Computed values

tetragonal NiBF5 in I-4 / r2SCAN+U (remark: the magnetic order is undecided) / maximum magnetic moment on an individual atom 1.76 μ_B / magnetisation μ_0M 0.29 T / E(lowest non-FM order) − E(FM) 0.0 meV per magnetic atom
monoclinic Cu2LaO4 in C2/c / r2SCAN+U (remark: the magnetic order is undecided) / maximum magnetic moment on an individual atom 0.63 μ_B / magnetisation μ_0M 0.14 T / E(lowest non-FM order) − E(FM) 1 meV per magnetic atom
rhombohedral CrTlTe2 in R-3m / r2SCAN+rVV10 / maximum magnetic moment on an individual atom 3.28 μ_B / magnetisation μ_0M 0.32 T / absolute DOS spin polarization at E_F 85 % / E(lowest non-FM order) − E(FM) 17 meV per magnetic atom
Ni9MnO10 in C2/m / r2SCAN+U / maximum magnetic moment on an individual atom 4.18 μ_B / magnetisation μ_0M 0.19 T / E(lowest non-FM order) − E(FM) -102 meV per magnetic atom
hexagonal Ni3CsS4 in P6/mmm / DFT-r2SCAN / maximum magnetic moment on an individual atom 0.26 μ_B / magnetisation μ_0M 0.00 T / absolute DOS spin polarization at E_F 0.00 % / E(lowest non-FM order) − E(FM) -5 meV per magnetic atom
triclinic VMgO3 in P-1 / DFT-r2SCAN / maximum magnetic moment on an individual atom 0.73 μ_B / magnetisation μ_0M 0.00 T / E(lowest non-FM order) − E(FM) -14 meV per magnetic atom
KGa2Mo6N9 in P-6 / DFT-r2SCAN (remark: the magnetic order is undecided) / maximum magnetic moment on an individual atom 0.15 μ_B / magnetisation μ_0M 0.08 T / absolute DOS spin polarization at E_F 41 %
Sr2CoMnSi2O10 in P21/c / DFT-r2SCAN / maximum magnetic moment on an individual atom 2.36 μ_B / magnetisation μ_0M 0.00 T / E(lowest non-FM order) − E(FM) -66 meV per magnetic atom
Co3PdPt2 in P4/mmm / DFT-r2SCAN / maximum magnetic moment on an individual atom 2.20 μ_B / magnetisation μ_0M 1.07 T / absolute DOS spin polarization at E_F 60 % / E(lowest non-FM order) − E(FM) 36 meV per magnetic atom
TbCrSi in P-62m / DFT-r2SCAN (remark: 4f moments left out) / maximum magnetic moment on an individual atom 3.56 μ_B / magnetisation μ_0M 0.00 T / absolute DOS spin polarization at E_F 0.00 % / E(lowest non-FM order) − E(FM) -272 meV per magnetic atom
ThMnCo4 in F-43m / DFT-r2SCAN / maximum magnetic moment on an individual atom 3.95 μ_B / magnetisation μ_0M 1.24 T / absolute DOS spin polarization at E_F 82 %
triclinic IrAl36B11N48 in P1 / DFT-r2SCAN / maximum magnetic moment on an individual atom 0.05 μ_B / magnetisation μ_0M 0.00 T
MnCo2B in Pnma / DFT-r2SCAN / maximum magnetic moment on an individual atom 3.04 μ_B / magnetisation μ_0M 1.76 T / absolute DOS spin polarization at E_F 42 % / E(lowest non-FM order) − E(FM) 130.1 meV per magnetic atom
orthorhombic GaFe2B2 in Cmcm / DFT-r2SCAN / maximum magnetic moment on an individual atom 2.08 μ_B / magnetisation μ_0M 0.00 T / absolute DOS spin polarization at E_F 0.00 % / E(lowest non-FM order) − E(FM) -14 meV per magnetic atom
monoclinic Pt2Ni3Co in C2/m / DFT-r2SCAN / maximum magnetic moment on an individual atom 2.09 μ_B / magnetisation μ_0M 0.78 T / absolute DOS spin polarization at E_F 66 % / E(lowest non-FM order) − E(FM) 36 meV per magnetic atom
orthorhombic AlRuCoSi in Pmma / DFT-r2SCAN / maximum magnetic moment on an individual atom 0.71 μ_B / magnetisation μ_0M 0.00 T / absolute DOS spin polarization at E_F 0.00 % / E(lowest non-FM order) − E(FM) -12 meV per magnetic atom
orthorhombic perovskite VCaO3 / DFT-HSE06 / maximum magnetic moment on an individual atom 0.78 μ_B / magnetisation μ_0M 0.22 T / E(lowest non-FM order) − E(FM) 5 meV per magnetic atom
monoclinic Pt2Ni6Fe in C2/m / DFT-r2SCAN / maximum magnetic moment on an individual atom 3.23 μ_B / magnetisation μ_0M 0.91 T / absolute DOS spin polarization at E_F 64 % / E(lowest non-FM order) − E(FM) 31 meV per magnetic atom
monoclinic WSi2O6 in C2/c / r2SCAN+U (remark: the magnetic order is undecided) / maximum magnetic moment on an individual atom 0.91 μ_B / magnetisation μ_0M 0.21 T / E(lowest non-FM order) − E(FM) 0.0 meV per magnetic atom
monoclinic Cu3Co2Mo3 in P2/m / DFT-r2SCAN / maximum magnetic moment on an individual atom 1.49 μ_B / magnetisation μ_0M 0.00 T / absolute DOS spin polarization at E_F 0.00 %
Gd16Si8O37 in P1 / DFT-r2SCAN (remark: the magnetic order is undecided) / maximum magnetic moment on an individual atom 6.87 μ_B / magnetisation μ_0M 0.20 T / E(lowest non-FM order) − E(FM) -2 meV per magnetic atom
orthorhombic Cu4Ni7Si in Pmmm / DFT-r2SCAN (remark: the magnetic order is undecided) / maximum magnetic moment on an individual atom 0.37 μ_B / magnetisation μ_0M 0.18 T / absolute DOS spin polarization at E_F 39 % / E(lowest non-FM order) − E(FM) 1 meV per magnetic atom
tetragonal Sn2Ni3Mn2 in P-4m2 / DFT-r2SCAN / maximum magnetic moment on an individual atom 3.82 μ_B / magnetisation μ_0M 0.92 T / absolute DOS spin polarization at E_F 5 % / E(lowest non-FM order) − E(FM) 35 meV per magnetic atom
orthorhombic AgF2 in Fmm2 / HSE06+D3 / maximum magnetic moment on an individual atom 0.60 μ_B / magnetisation μ_0M 0.00 T / E(lowest non-FM order) − E(FM) -15 meV per magnetic atom; vs measured: AgF2 (orthorhombic, Pbca): ordered moment = 0.66 μB (for Ag, 4.2 K)
monoclinic AlMnCaO4 in Pc / r2SCAN+U / maximum magnetic moment on an individual atom 3.36 μ_B / magnetisation μ_0M 0.00 T / E(lowest non-FM order) − E(FM) -24.5 meV per magnetic atom
triclinic V7TiAl7BO28 in P1 / DFT-HSE06 (remark: the magnetic order is undecided) / maximum magnetic moment on an individual atom 1.46 μ_B / magnetisation μ_0M 0.17 T / E(lowest non-FM order) − E(FM) 0.0 meV per magnetic atom
orthorhombic CoHfSi in Pnma / DFT-r2SCAN / maximum magnetic moment on an individual atom 0.81 μ_B / magnetisation μ_0M 0.22 T / absolute DOS spin polarization at E_F 16 % / E(lowest non-FM order) − E(FM) 16 meV per magnetic atom
orthorhombic RuNaO3 in Pnma / DFT-r2SCAN / maximum magnetic moment on an individual atom 1.29 μ_B / magnetisation μ_0M 0.00 T / E(lowest non-FM order) − E(FM) -151 meV per magnetic atom
tetragonal Ni5BiS4 in P4/mmm / r2SCAN+rVV10 / maximum magnetic moment on an individual atom 0.44 μ_B / magnetisation μ_0M 0.00 T / absolute DOS spin polarization at E_F 0.00 % / E(lowest non-FM order) − E(FM) -23 meV per magnetic atom
monoclinic Al7PtF24 in C2/m / DFT-r2SCAN (remark: the magnetic order is undecided) / maximum magnetic moment on an individual atom 0.56 μ_B / magnetisation μ_0M 0.03 T / E(lowest non-FM order) − E(FM) 0.0 meV per magnetic atom
Hf3TiGe7TcF32 in P1 / r2SCAN+rVV10 (remark: the magnetic order is undecided) / maximum magnetic moment on an individual atom 3.57 μ_B / magnetisation μ_0M 0.09 T / E(lowest non-FM order) − E(FM) 0.0 meV per magnetic atom
Mg3FeO4 in I4/mmm / r2SCAN+U / maximum magnetic moment on an individual atom 3.43 μ_B / magnetisation μ_0M 0.00 T / E(lowest non-FM order) − E(FM) -55 meV per magnetic atom